Calculated properties

Q: What does HSE06@PBE give for the (010) surface of HfMoO5 (space group Cm) (3.8 Å film)?
A: The ionization potential is 7.93 eV.

Task: estimate the HSE result for the orthorhombic ordered Si0.5Sn0.5 (100) surface (space group Imm2, #44) (8.4 Å film, hydrogen-capped).
Answer: ionization potential 4.90 eV

Task: estimate the LDA result for an isolated sheet of Ga6Se5S (remark: doubtful).
Answer: ionization potential 5.55 eV

Task: estimate the GGA-PBE result for the (010) surface of GaAlAs2 (space group Pmc21) (6.9 Å film).
Answer: ionization potential 5.12 eV

Q: What does HSE06@PBE give for an isolated sheet of LaBiO2I2 (remark: doubtful)?
A: The ionization potential is 7.00 eV.

Q: What does GGA-PBEsol give for the tetragonal BSbO4 (110) surface (space group I4_1/amd, #141) (8.9 Å film)?
A: The ionization potential is 8.11 eV.

Task: estimate the HSE result for an isolated sheet of ordered BiSbTe2.5Se0.5 (remark: doubtful).
Answer: ionization potential 5.71 eV

Task: estimate the HSE06@PBE result for the trigonal Rb2SnF6 (10-10) surface (space group P-3m1, #164) (5.4 Å film).
Answer: ionization potential 9.00 eV

Experiment gives CsBr (Pm-3m) an ionisation energy of 7.29 eV (photoelectric threshold).
Task: estimate the r2SCAN+D3(BJ) result for the CsCl-type CsBr (110) surface (12.0 Å film).
Answer: ionization potential 5.47 eV

Task: estimate the GGA-PBEsol result for the (100) surface of KH2N (space group P42/ncm) (12.4 Å film).
Answer: ionization potential 3.55 eV

Task: estimate the GGA-PBE result for the trigonal Ge5Si2C (11-20) surface (space group P3m1, #156) (3.8 Å film).
Answer: ionization potential 4.73 eV

Task: estimate the GGA-PBEsol result for the (11-20) surface of Ga2AlP2As (space group P3m1) (5.9 Å film).
Answer: ionization potential 5.38 eV

Task: estimate the GGA-PBE result for the (11-20) surface of In2PSb (space group P3m1) (8.7 Å film).
Answer: ionization potential 4.82 eV

Task: estimate the GGA-PBE result for the monoclinic Ge2SiN4 (010) surface (space group P2_1/m, #11) (4.5 Å film).
Answer: ionization potential 6.02 eV

In the lab, CdSe (P63mc) shows an ionisation energy of 6.65 eV.
Q: What does GGA-PBEsol give for the wurtzite CdSe (11-20) surface (4.3 Å film)?
A: The ionization potential is 5.91 eV.

Experiment gives SiO2 (amorphous) an ionisation energy of 9.4 eV.
Task: estimate the LDA result for the (001) surface of low cristobalite (SiO2) (6.9 Å film).
Answer: ionization potential 8.17 eV

Q: What does r²SCAN give for the trigonal GaAlNP (11-20) surface (space group P3m1, #156) (7.0 Å film)?
A: The ionization potential is 5.56 eV.

Q: What does revPBE give for an isolated sheet of HfNI (under -2% of biaxial strain in its plane)?
A: The ionization potential is 4.43 eV.

Task: estimate the HSE06@PBE result for the tetragonal GaPO4 (100) surface (space group I-4, #82) (9.9 Å film).
Answer: ionization potential 9.87 eV

Q: What does GGA-PBE give for the (100) surface of RbCuTe (space group P4/nmm) (9.4 Å film)?
A: The ionization potential is 2.86 eV.

Experiment gives MgO (Fm-3m) an ionisation energy of 6.7 eV (MIES).
Q: What does GGA-PBE give for the cubic MgO (001) surface (space group Fm-3m, #225) (8.5 Å film)?
A: The ionization potential is 5.24 eV.

Task: estimate the GGA-PBE result for the orthorhombic NaBiS2 (100) surface (space group Fdd2, #43) (4.1 Å film).
Answer: ionization potential 4.94 eV

Q: What does HSE give for the chalcopyrite ZnSnAs2 (110) surface (space group I-42d, #122) (10.3 Å film)?
A: The ionization potential is 5.24 eV.

Q: What does GGA-PBEsol give for the monoclinic Ga2O3 (100) surface (17.9 Å film)?
A: The ionization potential is 7.07 eV.